First-principles data

- wurtzite AlSb (space group P63mc), -1.5% biaxial strain in the (0001) plane: DFT-PBEsol (0001) out-of-plane strain 0.769 %
- HfSeS (space group P-3m1, #164), (0001) in-plane biaxial strain of -3%: PBE+D3(BJ) (0001) out-of-plane strain 1.230 %
- Sb2SSeTe (space group R3m, #160), (0001) in-plane biaxial strain of +0.75%: PBE+D3(BJ) (0001) out-of-plane strain -0.802 %
- Sn5S3Se7 (space group P3m1), +3% biaxial strain in the (0001) plane: r²SCAN+D3(BJ) (0001) out-of-plane strain -2.821 %
- Fe4GeSi3 (space group R3, #146), (0001) in-plane biaxial strain of +3%: DFT-PBE (0001) out-of-plane strain -1.834 %
- CuPt-ordered Ga2PAs, (0001) in-plane biaxial strain of +0.75%: DFT-PBE (0001) out-of-plane strain -0.316 %
- TiCrN2 (space group P-3m1), -1% biaxial strain in the (0001) plane: DFT-PBEsol (0001) out-of-plane strain 0.764 %
- Ge3Si3N8 (space group P-6, #174), (0001) in-plane biaxial strain of -1%: DFT-PBEsol (0001) out-of-plane strain 0.447 %
- wurtzite aluminum arsenide (space group P6_3mc, #186), (0001) in-plane biaxial strain of +1.5%: DFT-PBEsol (0001) out-of-plane strain -0.722 %
- CdZn4S5 (cadmium zinc sulfide) (space group R3m, #160), (0001) in-plane biaxial strain of -2.4%: DFT-PBEsol (0001) out-of-plane strain 1.658 %
- intermetallic CoNi2Cu2 (space group R3m, #160), (0001) in-plane biaxial strain of +1.5%: DFT-r2SCAN (0001) out-of-plane strain -0.909 %
- Ta2W2MoN5 (space group P3m1), +2.4% biaxial strain in the (0001) plane: DFT-PBEsol (0001) out-of-plane strain -1.395 %